{"compound": "third transition state in the aqueous cleavage of the Zr-O bond of Zr(OH)3-OZr(OH)3 (a cluster model of ZrO2) by HO2⁻ (keeping its O-O bond)", "system": "3 further explicit waters, etchant at 1 mol/L, a path on which the metal first binds the new group; at this point: H transfer", "method": "B3LYP-D4/C-PCM", "length of the Zr–O bond to the leaving group [Å]": 2.175, "unsigned wavenumber of the imaginary mode [cm^-1]": 95}
{"compound": "β-Si3N4(0001) surface terminated with 6.0 NH2 and 6.0 NH per nm²", "system": "band of the bend of NH bonded to two Si (mixed with the wag of NH2 bonded to Si; the lower in wavenumber of 2 such; one mode per cell) at the reacting site after the step N-H* + MoCl5 → N-MoCl4* + HCl, slab model with a cell area of 1.5 nm²", "method": "rev-vdW-DF2", "remark": "not checked against measurements; other bonds also changed, which the equation doesn't show; the product may have lower forms; less sure, as it couples to atoms that were held", "absolute IR intensity A per cell (E-field perpendicular to the surface) [km/mol]": 1.0}
{"compound": "gallium arsenide (GaAs)", "system": "Ti incorporated on the Ga sublattice (TiGa), q = -1, 2 unpaired spins, without phonon-carrier scattering", "method": "PBEsol (partly with r2SCAN force constants) + T-matrix and Boltzmann transport", "remark": "the same calculation in r2SCAN missed its lab check on dopants that give free carriers; the defect's scattering is probably a little low; leaves out scattering by the defect's spin or reorientation; from a small supercell, whose images affect the defect strongly; the force constants are rough; sensitive to a small gap between the defect's levels", "lattice thermal conductivity at room temperature for a defect concentration of 1 × 10¹⁷ cm⁻³ [W m⁻¹ K⁻¹]": 35.9, "lattice thermal conductivity at room temperature for a defect concentration of 1 × 10¹⁸ cm⁻³ [W m⁻¹ K⁻¹]": 35.5, "lattice heat conductivity for 1 × 10¹⁹ defects per cubic centimeter at room temperature [W m⁻¹ K⁻¹]": 32.3, "300 K lattice thermal conductivity at a defect density of 1E20 cm-3 [W m⁻¹ K⁻¹]": 22.2, "κ_L at room temperature with 1 × 10²¹ defects/cm³ [W m⁻¹ K⁻¹]": 10.6}
{"compound": "GaN(0001), with OH on three in four of the top Ga atoms and H2O on the rest", "system": "F atom (in F6Mo; bonded to Mo, and to Ga of the surface; one of 2 alike) of reacted MoF6 (turned into F6MoO (with O from the slab, on Ga)), coverage 0.95 per nm²", "method": "r2SCAN+rVV10", "remark": "the slab has an unscreened polarization field; the surface is metastable, as it has a lower form; other products may be lower", "d_F-Mo [Å]": 2.16, "F–Ga(surf) bond length [Å]": 2.00, "vertical position with respect to the top non-H surface atom prior to adsorption [Å]": -0.2}
{"compound": "interstitial oxygen near the interface between amorphous HfO2 and the underlying amorphous Al2O3", "system": "1.7 Å from interface 1 in a-Al2O3, coordinated by 2 Al and 1 Hf in the +2 charge state and by 3 Al in the -2 charge state", "method": "HISS", "remark": "one site in one model; the defect moves or rebonds away from this site; its depth differs with its charge; the same calculation in HSE06 missed its lab check", "effective correlation energy U_eff at charge state +1 [eV]": 0.31, "effective correlation energy U_eff at charge state 0 [eV]": 1.54}
{"compound": "gas-phase reaction ScHCl2 + H2 → ScH2Cl + HCl", "method": "r2SCAN-D4//ωB97X-D3(BJ)", "remark": "the same calculation in ωB97M-V missed its lab check on transition metals' reaction enthalpies", "enthalpy change of the reaction at 298 K [kJ mol⁻¹]": 227.0}
{"compound": "bare Ta(110)", "system": "ordered monolayer of the phosphonic acid C6H7O3P (R-PO(OH)2 → RPO3H* + ½ H2, R = phenyl)", "method": "rev-vdW-DF2", "remark": "not checked against measurements; a small difference, which magnifies errors; at one density or more, a proton has passed between the heads, so the equation gives their average form; at one density or more, a ring has leant over, and binds through its carbons", "reaction energy per additional molecule as coverage goes from 4.35 to 5.21 nm⁻² (negative if favourable) [eV]": -0.1}
{"compound": "Ge-doped Σ11 (113)[1-10] symmetric tilt grain boundary in bcc Mo", "system": "best interstitial site found, one segregated atom per 0.99 nm² of boundary plane", "method": "r2SCAN", "remark": "this method missed its lab check", "segregation energy ΔE_seg from a bulk Mo substitutional site (negative if bound) [eV]": -0.15}